Relaxed structures from a DFT study of B substituting for Si at the Σ9 (221)[1-10] symmetric tilt grain boundary in fluorite CoSi2

They can include metastable forms and reference structures, such as a clean host or a free molecule. Learned potentials proposed many of the starting structures, and made any amorphous part.

A bicrystal and its third vector (BCo84Si167), relaxed in r2SCAN:
252
Lattice="11.276 0 0.0134 0 11.276 -0.0073 0.0297 -0.0162 24.9678" pbc="T T T"
Si 0.981 6.166 0.236
Si 4.743 6.166 0.236
Si 8.5 6.17 0.24
Co 2.857 4.99 0.591
Co 6.617 4.992 0.593
Co 10.374 4.992 0.593
Si 0.969 3.659 0.815
Si 4.729 3.659 0.816
Si 8.487 3.658 0.814
Si 2.849 9.246 1.07
Si 6.609 9.247 1.077
Si 10.365 9.247 1.077
Co 0.969 8.1 1.35
Co 4.728 8.1 1.35
Co 8.487 8.099 1.363
Si 2.85 6.862 1.873
Si 6.609 6.862 1.878
Si 10.368 6.862 1.878
Si 0.978 1.265 1.996
Si 4.743 1.265 1.996
Si 8.499 1.267 1.999
Co 2.86 0.004 2.099
Co 6.621 0.003 2.112
Co 10.374 0.003 2.112
Si 2.856 4.384 2.743
Si 6.615 4.387 2.745
Si 10.373 4.387 2.745
Si 0.975 9.986 2.716
Si 4.737 9.986 2.716
Si 8.494 9.982 2.732
Co 0.976 3.137 3.11
Co 4.738 3.137 3.11
Co 8.495 3.14 3.11
Si 2.858 1.872 3.574
Si 6.619 1.873 3.583
Si 10.374 1.873 3.583
Si 0.974 7.499 3.61
Si 4.735 7.499 3.611
Si 8.493 7.498 3.62
Co 2.855 6.266 4.068
Co 6.612 6.268 4.075
Co 10.373 6.268 4.075
Si 2.856 10.657 4.406
Si 6.618 10.661 4.421
Si 10.371 10.661 4.421
Si 0.976 5.003 4.504
Si 4.734 5.003 4.504
Si 8.493 5.006 4.503
Co 0.975 9.412 4.88
Co 4.738 9.412 4.88
Co 8.494 9.405 4.903
Si 0.976 2.521 5.356
Si 4.738 2.521 5.356
Si 8.495 2.524 5.359
Si 6.613 8.147 5.4
Si 10.375 8.147 5.4
Si 2.856 8.154 5.379
Co 2.856 1.249 5.757
Co 6.619 1.26 5.773
Co 10.371 1.26 5.773
Si 0.973 0.002 6.222
Si 4.74 0.002 6.222
Si 8.494 0 6.24
Si 2.856 5.641 6.262
Si 6.612 5.631 6.267
Si 10.376 5.631 6.267
Co 0.982 4.376 6.728
Co 4.731 4.376 6.728
Co 8.494 4.379 6.723
Si 2.856 3.106 7.109
Si 6.611 3.119 7.142
Si 10.378 3.119 7.142
Si 0.976 8.767 7.093
Si 4.737 8.767 7.093
Si 8.495 8.751 7.123
Co 2.857 7.52 7.595
Co 6.596 7.491 7.621
Co 10.393 7.491 7.621
Si 2.857 0.626 7.982
Si 6.619 0.641 7.999
Si 10.37 0.641 7.999
Si 1 6.242 8.077
Si 4.713 6.242 8.078
Si 8.495 6.258 8.064
Co 0.968 10.642 8.415
Co 4.746 10.642 8.415
Co 8.495 10.645 8.442
Si 1.039 3.782 8.938
Si 4.674 3.782 8.939
Si 8.495 3.763 8.915
Si 2.857 9.43 8.878
Si 6.616 9.403 8.893
Si 10.373 9.403 8.893
Co 2.857 2.508 9.358
Co 6.601 2.525 9.391
Co 10.388 2.525 9.391
Si 0.985 1.26 9.722
Si 4.728 1.26 9.722
Si 2.857 6.98 9.747
Si 8.495 1.272 9.752
Si 6.567 6.893 9.784
Si 10.422 6.893 9.784
B 2.856 4.256 10.229
Co 8.495 5.643 10.322
Co 1.163 5.561 10.421
Co 4.551 5.561 10.422
Si 6.572 4.417 10.491
Si 10.418 4.417 10.491
Si 8.495 10.009 10.632
Si 0.976 10.054 10.615
Si 4.738 10.054 10.615
Co 2.856 8.845 11.144
Co 6.589 8.765 11.159
Co 10.4 8.765 11.159
Si 1.011 7.631 11.432
Si 4.702 7.631 11.432
Si 8.495 7.638 11.416
Si 2.856 2.095 11.649
Si 6.631 1.984 11.683
Si 10.358 1.984 11.683
Co 8.495 0.619 11.885
Co 0.986 0.676 11.868
Co 4.728 0.677 11.868
Si 2.856 4.959 12.191
Si 6.594 10.743 12.229
Si 10.396 10.743 12.229
Si 2.857 10.794 12.243
Si 6.597 5.037 12.748
Si 10.387 5.037 12.748
Co 1.065 6.157 13.037
Co 4.644 6.158 13.038
Co 8.492 6.218 13.063
Si 6.573 7.516 13.291
Si 10.413 7.515 13.29
Si 2.855 7.592 13.283
Si 0.997 2.031 13.554
Si 4.712 2.031 13.554
Si 8.492 1.984 13.57
Co 2.854 3.272 13.768
Co 6.618 3.122 13.884
Co 10.366 3.122 13.884
Si 0.946 4.367 14.393
Si 4.763 4.367 14.392
Si 8.492 4.364 14.369
Si 2.854 9.955 14.443
Si 10.388 9.974 14.45
Si 6.597 9.974 14.45
Co 8.492 11.219 14.587
Co 0.997 11.26 14.561
Co 4.711 11.26 14.561
Si 6.611 1.237 15.207
Si 10.374 1.237 15.207
Si 2.854 1.305 15.17
Si 0.983 6.84 15.192
Si 4.726 6.841 15.193
Si 8.493 6.855 15.21
Co 2.854 8.097 15.576
Co 6.599 8.095 15.558
Co 10.386 8.095 15.558
Si 0.981 9.375 16.037
Si 4.728 9.375 16.037
Si 8.492 9.351 16.038
Si 6.616 3.742 16.119
Si 10.369 3.742 16.119
Si 2.854 3.759 16.086
Co 0.973 4.984 16.568
Co 4.736 4.984 16.568
Co 8.492 4.985 16.556
Si 0.982 0.583 16.882
Si 4.727 0.583 16.882
Si 8.492 0.571 16.891
Si 2.854 6.243 16.983
Si 6.611 6.247 16.978
Si 10.373 6.247 16.978
Co 2.854 1.842 17.343
Co 6.612 1.821 17.371
Co 10.373 1.821 17.371
Si 2.854 8.72 17.825
Si 6.61 8.715 17.814
Si 10.375 8.715 17.814
Si 0.973 3.09 17.87
Si 4.735 3.09 17.87
Si 8.492 3.088 17.87
Co 0.976 9.985 18.229
Co 4.733 9.985 18.229
Co 8.493 9.971 18.233
Si 8.492 5.614 18.748
Si 2.855 11.247 18.688
Si 6.616 11.229 18.701
Si 10.37 11.229 18.701
Si 0.976 5.618 18.754
Si 4.733 5.618 18.754
Co 2.854 6.87 19.204
Co 6.613 6.869 19.202
Co 10.371 6.869 19.202
Si 2.855 2.482 19.569
Si 6.614 2.479 19.582
Si 10.371 2.479 19.582
Si 0.974 8.135 19.607
Si 4.734 8.135 19.607
Si 8.492 8.13 19.613
Co 0.974 3.743 20.082
Co 4.735 3.743 20.082
Co 8.492 3.744 20.083
Si 0.977 10.611 20.456
Si 4.735 10.611 20.456
Si 8.494 10.607 20.459
Si 2.854 4.992 20.553
Si 6.614 4.994 20.554
Si 10.371 4.994 20.554
Co 2.856 0.599 20.885
Co 6.615 0.594 20.894
Co 10.373 0.594 20.894
Si 0.977 1.829 21.35
Si 4.736 1.829 21.35
Si 8.494 1.828 21.351
Si 2.852 7.485 21.391
Si 6.612 7.482 21.39
Si 10.369 7.482 21.39
Co 0.975 8.747 21.856
Co 4.733 8.747 21.856
Co 8.492 8.747 21.86
Si 0.975 4.315 22.248
Si 4.734 4.315 22.248
Si 8.493 4.317 22.249
Si 2.855 9.996 22.218
Si 6.613 9.992 22.225
Si 10.372 9.992 22.225
Co 2.851 5.612 22.858
Co 6.609 5.611 22.864
Co 10.37 5.611 22.863
Si 0.971 6.875 22.97
Si 4.729 6.875 22.97
Si 8.488 6.874 22.973
Si 2.86 1.193 23.085
Si 6.619 1.192 23.09
Si 10.377 1.192 23.09
Co 0.982 2.429 23.609
Co 4.741 2.429 23.61
Co 8.5 2.429 23.609
Si 2.861 3.577 23.888
Si 6.62 3.576 23.891
Si 10.379 3.576 23.891
Si 0.981 9.269 24.15
Si 4.742 9.269 24.15
Si 8.5 9.266 24.156
Co 2.853 10.6 24.37
Co 6.613 10.601 24.377
Co 10.37 10.601 24.377
Si 0.97 0.498 24.728
Si 4.727 0.498 24.728
Si 8.487 0.499 24.731
